Task: estimate the PET-OMAD-S+D3(BJ) (machine-learned potential) result for Al4SbAs3 (space group P21).
Answer: bulk modulus K 66 GPa